Computed values

crystal; symmetry; system; method; remark; result
hexagonal La2O3; P-3m1; N on O's site next to Zr on La's site, charge +3, spin 1/2, on the O site with 4 La at a mean 2.39 Å, about C1 symmetry, nucleus: N with 1 O at 1.36 Å, 1 Zr at 2.25 Å and 3 La at 2.57 to 3.26 Å, part of the defect and with the most spin; hybrid DFT (HSE06); -; "nitrogen-14 hyperfine interaction tensor eigenvalue closest to zero -8.43 MHz; principal component of A(¹⁴N) with the second-largest magnitude -11.9 MHz; principal ¹⁴N hyperfine coupling constant of largest magnitude 91.5 MHz; part of the ¹⁴N hyperfine constant a_iso due to core-electron spin polarization -33.9 MHz"
cubic CdTe; -; Ru atom occupying a Cd lattice site, overall spin moment 1 μB when the defect charge is +1, 2 μB when it is 0, metastable arrangement when it is 0; DD-r2SCAN; "a lower electronic state was found; such barriers missed their lab check, and real ones can be far lower"; "Marcus-theory energy barrier to electron capture, initial charge +1 0.60 eV; Marcus barrier for hole capture in charge state 0 0.13 eV"